Calculated properties

Calculations on MgEr2 (I4/mmm, #139) with r²SCAN yield a 5d-projected electron count per Er site in the occupied bands of 2.3 and a barycentre of the filled part of the Er 5d band referenced to the Fermi energy of -1.05 eV.